Calculated properties

Q: What does DD-RSH-CAM give for a B-for-Zr substitution (B_Zr) in zircon-type ZrSiO4?
A: The closest boron–oxygen distance, charge state 0 is 1.37 Å, the B displacement from the ideal lattice site, charge state 0 is 1.48 Å, the closest boron–oxygen distance, charge state -1 is 1.37 Å and the B displacement from the ideal lattice site, charge state -1 is 1.46 Å.